Simulation summary

| compound | space group | functional | calculated band gap [eV] |
|---|---|---|---|
| Tl2BiSbTe4 | P2/m | HSE06 | 0.46 |
| CsCeAuTe3 | Cmcm | HSE06 | 0.93 |
| BiTl3Cl6 | P42/m, no. 84 | HSE06 | 3.52 |
| C8H7BrO2Ru | P-1 | r2SCAN+rVV10 | 2.75 |
| ZnCuRbF6 | Imma, no. 74 | HSE06 | 2.63 |
| NpMgRbBr6 | P-31c, no. 163 | r2SCAN+rVV10 | 1.96 |
| spinel dilithium tetrachlorozincate | - | HSE06 | 5.82 |
| VInF6 | R-3, no. 148 | r2SCAN+U | 1.88 |
| C4H4CuN4O6 | Pmna | HSE06 | 3.79 |
| CaY2Cu3 | P4/mmm | r2SCAN | 0.00 |
| MoNbCa2O6 | P21/c, no. 14 | HSE06 | 1.84 |
| Nb12MnAl3 | Pmmm | r2SCAN | 0.00 |